Within r2SCAN, antiperovskite Co3SnC (Pm-3m) (remark: not an altermagnet) is found to have a current spin polarization along the optimal direction of 0.00 %, a maximum altermagnetic spin splitting of 0.00 eV and an average altermagnetic spin splitting of 0.000 eV.
Within r2SCAN, Pb₂NaS₃ (No. 71) is found to have a D_calc of 6.08 g cm⁻³, an energy relative to competing phases of 27 meV/atom, an E_coh per atom of 3.35 eV atom⁻¹ and a total density of states (TDOS) at EF of 0.43 per eV per atom.
paralammerite (Cu₃As₂O₈) was studied in r2SCAN+U, where its theoretical minimum vertical gap between the valence and conduction bands equals 2.28 eV.
Within HSE06, LiTcO₄·3H₂O (No. 186) is found to have a theoretical minimum vertical gap between the valence and conduction bands of 5.08 eV and a theoretical energy gap including spin-orbit interaction of 5.04 eV.
cubic spinel In₂CdO₄(100) was studied in r2SCAN+rVV10, where its ionization energy equals 5.9 eV.
Within r2SCAN, CuPS (No. 62) is found to have a shear modulus of 44 GPa and a Young's modulus of 112 GPa.
Fe₃Cr (No. 221) was studied in OFR2, where its highest magnetic moment on any atom equals 1.83 μ_B, its magnetization equals 0.66 T and its abs((N_↑ − N_↓)/(N_↑ + N_↓)) at EF equals 19 %.
Within r2SCAN, CoFe₃B₄ (No. 6) is found to have a ΔEf of -0.2 eV atom⁻¹.
scheelite-type VScO₄ (No. 88) was studied in r2SCAN, where its D_calc equals 4.25 g cm⁻³, its energy relative to competing phases equals 24 meV/atom and its E_coh per atom equals 6.46 eV atom⁻¹. In the lab, VScO4 (I41/amd) shows a density of 3600 kg/m³, or 3.6 g/cm³.
C₄HN₅ (No. 14) was studied in r2SCAN+D4, where its theoretical energy band gap equals 4.2 eV.
Within r2SCAN+rVV10, TaCuAg₂Te₄(001) (No. 111) is found to have a surface energy of 0.5 J/m^2.
Within r2SCAN+U, CaMn3V4O12 (C2/m) is found to have a net spin moment of 0.9 μB per atom.
Within r2SCANh, chalcopyrite MgSiP2 (I-42d) is found to have a theoretical minimum vertical gap between the valence and conduction bands of 2.08 eV, a D_calc of 2.29 g cm⁻³ and an energy relative to competing phases of -78 meV/atom. In experiments on MgSiP2 (I-42d), the band gap is 2.03 eV (chalcopyrite, 298 K, pseudodirect, E perpendicular to c, photoconductivity) and the density is 2.29 g/cm³ (chalcopyrite, from lattice constants).
CuTi₅Sb₂ (No. 140) was studied in r2SCAN, where its net spin moment equals 0.0 μB per atom.
Eu2Pd3AuGa4 (P4mm) was studied in r2SCAN, where its D_calc equals 9.26 g cm⁻³, its energy relative to competing phases equals 13 meV/atom, its E_coh per atom equals 3.91 eV atom⁻¹ and its total density of states (TDOS) at EF equals 0.66 per eV per atom.
Within r2SCAN, Rb₂CaTe₂O₆ (No. 166) is found to have a shear modulus of 16 GPa and a Young's modulus of 42 GPa.
Within r2SCAN, Au₃NaO₄ (No. 12) is found to have a net spin moment of 0.0 μB per atom.
Ti₂PbO₆ (No. 12) was studied in HSE06, where its ΔEf equals -2.4 eV atom⁻¹.
Within r2SCAN+DMFT at 600 K with a fixed double counting, Co₂₄Fe₅ (No. 217) is found to have a DMFT magnetic-ion character of the band-edge states (lesser of the two edge values, 0 if there is no gap or a broad band defines it) of 0.00 % and a DMFT average long-lived local moment per Fe atom of 2.29 μ_B.
Within r2SCAN, CoMnP₂ (No. 26) is found to have a D_calc of 6.24 g cm⁻³, an energy relative to competing phases of 57 meV/atom, an E_coh per atom of 4.20 eV atom⁻¹ and a total density of states (TDOS) at EF of 0.41 per eV per atom.
SiSe2 (P21/c) was studied in HSE06, where its theoretical energy band gap equals 3.2 eV. In experiments on SiSe2 (phase not stated), the band gap is 2.4 eV.
Within r2SCAN, NaCl-type CeO is found to have a shear modulus of 77.6 GPa and a Young's modulus of 192 GPa.
C15 TaCo2 (Fd-3m) was studied in r2SCAN, where its B0 equals 228 GPa.
Within AFQMC on cohesion (against r2SCAN), BeAg₂GeS₄ (No. 82) is found to have a ΔE_coh (AFQMC − DFT) of 0.05 eV atom⁻¹.
Fe₁₇Th₂ (No. 166) was studied in r2SCAN, where its shear modulus equals 57 GPa and its Young's modulus equals 149 GPa.
TiSiO₄ (No. 216) was studied in r2SCAN, where its net spin moment equals 0.0 μB per atom.
Within r2SCAN, the (110) surface of CaCo2Ga3 (Cmcm) is found to have a surface energy of 1.2 J/m^2.
Within r2SCAN+rVV10, In2AlSb3 (I-4m2) is found to have a ΔEf of -0.2 eV atom⁻¹.
Gd3Ni6Ga2 (Im-3m) was studied in r2SCAN, where its ΔEf equals -0.5 eV atom⁻¹.
Within r2SCAN+rVV10, GaNaTe₂ (No. 140) is found to have a D_calc of 5.10 g cm⁻³, an energy relative to competing phases of -3 meV/atom and an E_coh per atom of 3.00 eV atom⁻¹.
Mn4Al11 (P-1) was studied in PBEsol+DMFT at 600 K with a fixed double counting, where its DMFT magnetic-ion character of the band-edge states (lesser of the two edge values, 0 if there is no gap or a broad band defines it) equals 0.00 %.
Within an optimally tuned hybrid (PBE-based), TiZr₃Pb₄O₁₂ (No. 6) is found to have a tuned fraction of short-range exact exchange of 21.5 % and a Wannier function spread (tuning orbital) of 1.61 Å².